We ran HISS on an O vacancy with added S near the interface of orthorhombic Hf0.5Zr0.5O2(100) on amorphous SiO2 (in orthorhombic Hf0.5Zr0.5O2, 0.3 Å from interface 1) (remark: one site in one model; a metastable level in HSE06; the same calculation in HSE06 missed its lab check) and found that its Fermi energy, from the orthorhombic Hf0.5Zr0.5O2 VBM, at which charge states +2 and +1 are equally stable is 3.55 eV and its Fermi energy, from the orthorhombic Hf0.5Zr0.5O2 VBM, at which charge states +1 and 0 are equally stable is 2.81 eV.
We ran LAK on r2SCAN geometries on an O atom (bonded to 2 Ga and 1 Zn; 2.92 Å from the defect) at an O vacancy holding one H (charge -1; as H on metal; the missing O was bonded to 2 Ga and 1 Zn; nearest metals Ga at 1.4 Å, Zn at 1.8 Å, Ga at 2.2 Å, Ga at 3.1 Å and Ga at 3.2 Å) in amorphous Ga-Zn-O with Ga:Zn = 2:1 (remark: such values missed their lab check; a learned potential made the glass; metals trap two of the electrons) and found that its ¹⁷O QCC (C_Q) is 5.07 MHz.
When a Ga atom (bonded to 3 O; to 4 O without the defect; 1.53 Å from the defect) at an O vacancy holding one H (charge -1; as H on metal; the missing O was bonded to 1 In, 1 Ga and 2 Zn; nearest metals Ga at 1.5 Å, Zn at 1.9 Å, In at 2.0 Å, Zn at 2.7 Å and Zn at 2.8 Å) in amorphous In-Ga-Zn oxide (In:Ga:Zn = 5:1:6) is calculated with LAK on r2SCAN geometries (remark: such values missed their lab check; a learned potential made the glass; it may ionize in a larger cell; metals trap two of the electrons, and in HSE06 such forms are almost never as stable as charge +1), the C_Q (e²qQ/h) of ⁷¹Ga is 16.2 MHz.
We ran DD-r2SCAN on a complex of Ga on the Hf site and a vacant O site in HZO (space group Pc, no. 7) (O position, neighbour shell 2 Hf + 1 Zr averaging 2.11 Å, spin moment 1 μB at q = 0, 0 μB at q = -1) (remark: one charge is never the lowest (negative U); one vibration describes it poorly; such values missed their lab check) and found that its HR factor, q = 0, starting at the q = -1 geometry is 68, its effective harmonic phonon energy of the q = 0 potential energy curve in the 0/-1 configuration coordinate diagram is 23 meV, its HR factor, q = -1, starting at the q = 0 geometry is 75, its effective harmonic phonon energy of the q = -1 potential energy curve in the 0/-1 configuration coordinate diagram is 19 meV and its emission bandwidth at 0 K for electron capture by a center of charge 0 is 0.44 eV.
We ran PBEsol on HSE06 geometries on a complex of Be at a substitutional site and N at a substitutional site in carbon (space group Fd-3m, no. 227) (charge 0, spin 1/2, about Cs symmetry, nucleus: C with 4 C at 1.49 to 1.55 Å, 1.49 Å from the atom with the most spin) and found that its ¹³C isotropic hyperfine parameter a_iso is -7.04 MHz, its ¹³C anisotropic hyperfine parameter b (A∥ = a + 2b) is 1.79 MHz and its spin-up minus spin-down electron count in the atom's Voronoi cell is 0.008 electrons.
When an O atom (bonded to 4 In; 3.45 Å from the defect) at an O vacancy holding two H (charge 0; as two H on metals; the missing O was bonded to 3 In; nearest metals In at 2.0 Å, In at 2.3 Å, In at 2.5 Å, Zn at 2.9 Å and In at 3.4 Å) in amorphous In-Zn-O with In:Zn = 5:1 is calculated with HSE06 on r2SCAN geometries (remark: such values missed their lab check; a learned potential made the glass), the ¹⁷O QCC (C_Q) is 2.03 MHz.
When the band of the Ga-O stretch of OH bonded to Ga (the lower in wavenumber of 2 such; one mode per cell) at the reacting site after the step O-H* + O-AlMe2* → (O)2AlMe* + CH4 (earlier: AlMe3 monomer binds at O-H and loses Me as CH4) on amorphous InGaZnO4 surface with 6.9 OH groups per nm² (1.2 nm² surface cell) is calculated with PBEsol (remark: such values missed their lab check in r2SCAN+rVV10; one small patch, and a learned potential made the glass; another conformer than in r2SCAN+rVV10; the product may have lower forms), the harmonic frequency is 595 1/cm.
We ran r2SCAN ΔSCF on an O atom (of a hydroxyl; neighbours Ga at 1.93 Å (which has 5 O), Ga at 2.11 Å (6 O), In at 2.62 Å (6 O); H at 0.982 Å; 0.98 Å from the defect) at interstitial H (charge +1; as a hydroxyl; nearest metals Ga at 2.4 Å, In at 2.6 Å, Ga at 2.6 Å, In at 2.9 Å and In at 2.9 Å) in non-crystalline In–Ga–Zn oxide with [In]:[Ga]:[Zn] = 3:1:1 (remark: a learned potential made the glass; without the cell's charged background, about 0.2 eV higher per unit of positive charge) and found that its O 1s XPS binding energy shift vs. the mean over O atoms in the defect-free film is 1.14 eV.
When an O atom (in C12H10Co2O6; bonded to C, and to Zr of the surface; O-C 1.15 Å, O-surface Zr 2.55 Å) of reacted dicobalt hexacarbonyl tert-butylacetylene (rearranged) on bare monoclinic ZrO2(-111) (coverage 0.75 per nm²) is calculated with HSE06 ΔSCF on r2SCAN+rVV10 geometries (remark: not checked against measurements; other products may be lower; less sure, as electrons probably drifted into a level that the hole pulls down), the core-level O 1s binding-energy shift (relative to O bonded to C in gaseous CCTBA) is -0.17 eV.
We ran r2SCAN+rVV10 on a Cl atom (in BCl2; bonded to B) of reacted BCl3 (split into BCl2 (on O and Zn) and Cl (on Zn)) on bare (10-10) facet of hexagonal wurtzite ZnO (θ = 0.75 nm⁻²) (remark: other products may be lower) and found that its bond length d(Cl-B) is 1.75 Å and its vertical offset Δz from the highest non-H atom of the pre-adsorption surface is 2.5 Å.
We ran harmonic transition-state theory on r2SCAN+rVV10//rev-vdW-DF2 on the reaction Rh(CH2CHCHCH2)(Cp)* → Rh(CH2CHCHCH2)* + (Cp)* on Rh(100) (remark: the same calculation in rev-vdW-DF2 missed its lab check on barriers; it probably has a faster way to split) and found that its log10 of the backward rate constant in site⁻¹ s⁻¹ at 300 °C and unit coverages is -0.1 and its log10 of the reaction probability per incident gas molecule at 300 °C is 0.0.
When Re on Si's site in 4H-SiC (space group P63mc) (4H polytype, charge 0, spin 1/2, on the hexagonal site of Si, about Cs symmetry, nucleus: Si with 4 C at 1.88 to 1.90 Å, 3.12 Å from the atom with the most spin, mean of 2 alike) is calculated with HSE06 (remark: a mean over unlike nuclei or directions; the isotropic part lacks core polarization), the ²⁹Si Fermi contact term is -10.4 MHz and the A_dip(²⁹Si) (A∥ = A_iso + 2A_dip) is -1.33 MHz.
When the reaction Br* + H* → HBr(g) (recombinative desorption) at the two atoms of the upper terrace's last dimer (Si-Br and Si-H) on otherwise clean, 2×1-reconstructed (001) face of silicon with rebonded steps of type SB (4.73 nm² supercell) is calculated with rev-vdW-DF2//r2SCAN+rVV10 (remark: not checked against measurements; other bonds change too; the steps were kept buckled, though a level form with spins is lower in some methods), the reaction energy with products at infinite separation is 2.62 eV.
We ran rev-vdW-DF2 on the reaction Ni(EtCp)2* → Ni(EtCp)* + (EtCp)* on Ni/Si-terminated NiSi(111) precovered with 3.9 CH3 per nm² (supercell area of 1.54 nm²) (remark: this method missed its lab check on clean surfaces' barriers; a lower path may have been missed; DFT didn't follow the whole path) and found that its transition-state energy relative to the adsorbed reactant is 1.23 eV.
We ran r²SCAN on a Zn atom (bonded to 4 O; 2.65 Å from the defect) at interstitial H (charge -1; as a hydroxyl; nearest metals Zn at 2.6 Å, Zn at 2.6 Å, Zn at 2.6 Å, Ga at 2.7 Å and Zn at 2.7 Å) in amorphous In-Ga-Zn oxide (In:Ga:Zn = 1:3:6) (remark: not checked against measurements; a learned potential made the glass; metals trap two of the electrons, and in HSE06 such forms are almost never as stable as charge +1; includes a lasting rearrangement of the glass; without the cell's charged background, about 0.2 eV higher per unit of positive charge; with the core hole its sign may differ) and found that its Zn 1s XPS binding energy shift (initial-state approximation) referenced to the mean of all Zn sites in the defect-free film is 0.01 eV and its Zn 1s binding energy shift without final-state effects, relative to the same atom in the absence of the defect is -0.16 eV.
We ran r²SCAN on titanium mononitride (space group Fm-3m, no. 225) (pure shear stress on the (111) plane in the [11-2] direction) and found that its linear-elastic shear modulus is 223 GPa.
We ran r2SCAN with half a core hole on an O atom (neighbours Zn at 1.92 Å (which has 4 O), Zn at 2.03 Å (4 O), In at 2.05 Å (4 O)) in amorphous In-Ga-Zn oxide (In:Ga:Zn = 1:3:2) (defect-free, quenched sample 7, 1 eV broadening, energy scale calibrated to ZnO's measured peak) (remark: not checked against measurements; a learned potential made the glass) and found that its cross section at the 1st of 3 maxima in the O K-edge NEXAFS spectrum is 0.99 Mb, its maximum cross-section σ_max of O K-edge absorption peak 2 of 3 is 1.21 Mb and its O K-edge absorption cross section at the 3rd of 3 peaks is 0.42 Mb.
When gaseous Nb(NtBu)(OH) (name: (tert-butylimido)(hydroxo)niobium) is calculated with G0W0@ωB97X-D3(BJ)//ωB97X-D3(BJ) (remark: not checked against measurements; a ground state's spin is unsure), the binding energy of the occupied level numbered 7 from the HOMO, degenerate sets counted once is 12.0 eV, the binding energy of the occupied level numbered 8 from the HOMO, degenerate sets counted once is 12.2 eV, the binding energy of the occupied level numbered 9 from the HOMO, degenerate sets counted once is 12.3 eV, the binding energy of the occupied level numbered 10 from the HOMO, degenerate sets counted once is 13.0 eV, the binding energy of the occupied level numbered 11 from the HOMO, degenerate sets counted once is 13.7 eV and the binding energy of the occupied level numbered 12 from the HOMO, degenerate sets counted once is 15.0 eV.
When zirconium diboride (space group P6/mmm, no. 191) (AlB2 structure, under uniaxial tensile stress along [0001]) is calculated with r²SCAN, the tensile Cauchy stress σ at a strain of 15% is 41.9 GPa, the tensile Cauchy stress σ at a strain of 17.5% is 45.7 GPa, the tensile Cauchy stress σ at a strain of 20% is 48.9 GPa, the tensile Cauchy stress σ at a strain of 22.5% is 51.5 GPa, the tensile Cauchy stress σ at a strain of 25% is 53.4 GPa and the tensile Cauchy stress σ at a strain of 27.5% is 54.5 GPa.
We ran r2SCAN+rVV10 on a gain peak (mostly the umbrella of CH3 bonded to C) in the infrared difference spectrum (after less before, reacting groups only, field normal to the surface, 20 cm-1 line width) of the step Ru(dmbd)(CO)3 → Ru(dmbd)(CO)2* + CO (dmbd = 2,3-dimethylbutadiene) on OH-terminated α-Al2O3(0001) with 15.3 bridging OH nm⁻² (1.4 nm² surface cell) (remark: such values missed their lab check in r2SCAN+rVV10; the product may have lower forms) and found that its harmonic frequency is 1400 1/cm.
We ran RPBE//r2SCAN+rVV10 on the removal of one surface atom as GaF3(g) on slab of GaN(0001) passivated with NH2 on ¾ of its uppermost Ga atoms and NH3 on the remaining ¼, at an added HF coverage of 3.8 per nm² (1.05 nm² supercell) (remark: not checked against measurements; an upper bound; the polar slab has an unscreened field) and found that its energy cost of removal at the easiest site found, with any ligands abstracted from the surface is 6.75 eV.
We ran r2SCAN+rVV10 on the reaction O-B(NMe2)2* + H2O → O-B(NMe2)(OH)* + HNMe2 (co-reactant's ligand exchange; following O-H* + B(NMe2)3 → O-B(NMe2)2* + HNMe2; the grafted B is bonded to one O of the surface) on α-cristobalite SiO2(101) at a hydroxyl coverage of 4.9 nm⁻² (one OH per silanol Si) (cell area 1.63 nm²) (remark: so low a frequency is only rough) and found that its lower limit on νi of the TS imaginary mode is 140 1/cm.
We ran ωB97M-V/SMD//B3LYP-D4 with 12 explicit outer waters on the aqueous equilibrium [Hg(C3H4N2)(H2O)5]²⁺ ⇌ [Hg(C3H4N2)(OH)(H2O)2]⁺ + 2 H2O + H⁺ (ligand, in any protonation state: imidazole) (remark: this method missed its lab check; the method's mean absolute error on like measurements is 1.6 log units) and found that its dissociation constant (pKa, 25 °C) is 3.7 and its standard reaction Gibbs energy at 25 °C is 21.1 kJ mol⁻¹.
When an In atom (bonded to 5 O; 3.91 Å from the defect) at an O vacancy (charge +2; the missing O was bonded to 1 In and 2 Ga; nearest metals Ga at 1.8 Å, In at 2.1 Å, Ga at 2.6 Å, Ga at 3.2 Å and In at 3.3 Å) in amorphous In-Ga oxide (In:Ga = 1:2) is calculated with r²SCAN (remark: not checked against measurements; a learned potential made the glass; includes a lasting rearrangement of the glass; without the cell's charged background, about 0.2 eV higher per unit of positive charge; with the core hole its sign may differ), the In 1s XPS binding energy shift (initial-state approximation) referenced to the mean of all In sites in the defect-free film is 0.06 eV and the In 1s binding energy shift without final-state effects, relative to the same atom in the absence of the defect is 0.19 eV.
We ran r2SCAN-D4//ωB97X-D3(BJ) on gaseous Fe(iPr-amd)2 (name: bis(N,N'-diisopropylacetamidinato)iron) and found that its electronic energy difference (triplet minus quintet) is 0.43 eV.
When the reaction acac* → CH3C(CH)O* + CH3CO* on Cu(111) (acac: acetylacetonate) is calculated with harmonic transition-state theory on rev-vdW-DF2 (remark: this method missed its lab check on barriers), the log₁₀ of the forward rate constant kf (s⁻¹) at 200 °C is -0.8.
When the reaction TaI2* → TaI* + I* on Al-terminated Al3Ta(110) precovered with 9.3 C per nm² (1.4 nm² cell) is calculated with r2SCAN+rVV10//rev-vdW-DF2 (remark: the same calculation in rev-vdW-DF2 missed its lab check on clean surfaces' barriers; the surface itself rearranges; the layer rearranges into a lower form than its reference; a pose with a barely broken bond is lower; an adsorbed state may be short-lived; the layer has a lower arrangement that the search missed; counts from the reactant's rearranged layer; the top may be too high, as its layer is in a higher form than the reactant's; the search may have missed a lower arrangement of the layer; may include a further rebuilding of the surface), the transition-state energy relative to the adsorbed reactant is 0.64 eV.
When a single Mg adatom at a B step (with a triangular microfacet) of Ru(0001) is calculated with transition-state theory on PBEsol (remark: the same calculation in r2SCAN+rVV10 missed its lab check on barriers), the per-path rate constant for interlayer hopping down the step at 25 °C is 36 s⁻¹, the per-path rate constant for interlayer hopping down the step at 100 °C is 5500 s⁻¹, the per-path rate constant for interlayer hopping down the step at 250 °C is 1.7e+06 s⁻¹ and the per-path rate constant for interlayer hopping down the step at 400 °C is 4.1e+07 s⁻¹.
We ran r2SCAN+rVV10 on Ge/Sn co-substituted Pca2₁ ZrO2 (Ge on 3.12% of cation sites, Sn on 3.12% of cation sites) (fully relaxed Zr30GeSnO64 supercell, one special quasi-random structure) and found that its O effective coordination number is 3.3 and its mean bond distance of O to its bonded neighbours is 2.129 Å.
We ran DLPNO-CCSD(T)/CBS//B3LYP-D4 plus ωB97M-V/SMD solvation with no outer waters on the aqueous half-reaction [As(C2O4)(OH)4]⁻ + 2 H⁺ + 2 e⁻ ⇌ [As(C2O4)(OH)2]⁻ + 2 H2O (ligand, in any protonation state: oxalate) (remark: the same calculation in ωB97M-V/SMD missed its lab check; the method's mean absolute error on like measurements is 0.29 V) and found that its standard redox potential (vs. SHE) is 0.70 V.
We ran ωB97M-V//r2SCAN+rVV10 on the reaction YBr3* → Y vacancy + YBr3(g) at a top Y atom (originally bonded to 8 F) on YF3 (010) (1.66 nm² supercell) (remark: not checked against measurements) and found that its desorption energy of the etching product is 6.54 eV.
When the gas-phase protolysis RuCp2 + CH3C(O)OH → Ru(CH3C(O)O)Cp + CpH is calculated with ωB97M-V//ωB97X-D3(BJ), the Eckart tunneling correction factor for the highest transition state at 100 °C is 1.1, the Eckart tunneling correction factor for the highest transition state at 200 °C is 1.1, the Eckart tunneling correction factor for the highest transition state at 300 °C is 1 and the Eckart tunneling correction factor for the highest transition state at 400 °C is 1.